Calculations on BeB$_2$S$_4$ in P$\bar{4}$2m with HSEsol yield a cell volume per atom of 13.5 Å³/atom. With r²SCAN, we obtain for α-quartz silicon dioxide a clamped-ion permittivity ε$_∞$ computed with the r2SCAN functional of 2.38. In experiments on SiO2 (P3221), the electronic permittivity is 2.4 (α-quartz). Calculations on HfTaCo in Fddd with PBE yield a shear modulus of elasticity of 44.4 GPa and an E of 123 GPa. With r²SCAN+D4, we obtain for BiAu$_3$S$_3$ in P6$_3$ a cell volume per atom of 23.6 Å³/atom. With HSE06, we obtain for ordered CsBa$_{0.5}$Sr$_{0.5}$I$_3$ in P2$_1$/c a calculated smallest direct band-gap energy E$_g$,dir of 4.85 eV. With r²SCAN+U+rVV10, we obtain for TlFeCl$_4$ in P2$_1$/m a heat of formation of -1.11 eV per atom. Calculations on B$_2$PN in I$\bar{4}$2d with r²SCAN yield a net spin moment of 0.00 μ_B/atom. With PBE0, we obtain for CaHfO$_3$ (calcium hafnate) in R3c a calculated energy gap of 7.16 eV.